Calculated properties

We ran LC-ωPBE-D3(BJ)/SMD//B3LYP-D4 on the aqueous cleavage of the Si-N bond of Si(NH2)2F-NHSiH3 (a cluster model of silicon nitride) by water (no further explicit waters, etchant at 1 mol/L, associative path) (remark: this method missed its lab check; the change with temperature is unreliable; probably overstates the barrier, as another protonated group would leave first; ωB97M-V's Si-N barriers are far below those from measured etch rates) and found that its log10 of the pseudo-first-order Eyring rate constant per bond in s⁻¹ at 80 °C in pure water is -4.0 and its log10 of the pseudo-first-order Eyring rate constant per bond in s⁻¹ at 160 °C in pure water is -0.9.

When the H₂O₂-induced oxidation in water of the Ga–N linkage in a Ga(OH)₂(H₂O)–NH₂ cluster representing GaN (3 further explicit waters, etchant at 1 mol/L, multistep oxidation) is calculated with r2SCAN-D4/SMD//B3LYP-D4 (remark: this method missed its lab check; the change with temperature is unreliable; the metal has fewer neighbors than in many solids, so may react far more easily than its film; the metal may hold too few waters; ωB97M-V's barriers on metals are below measured ones), the log10 of the Eyring rate constant per bond (s⁻¹) at 80 °C and 1 M etchant is -4.5.